Calculated properties

At the HSE06 with spin–orbit coupling level, holes in AlV3O9 (C2/c) (remark: The holes are so heavy that they may hop rather than move in bands, which the calculation assumes) shows a Seebeck coefficient at 900 K (doping 1e+18 per cm³) of 820 μV/K, a Seebeck coefficient at 900 K (doping 1e+19 per cm³) of 622 μV/K, a Seebeck coefficient at 900 K (doping 1e+20 per cm³) of 423 μV/K and a Seebeck coefficient at 900 K (doping 1e+21 per cm³) of 223 μV/K.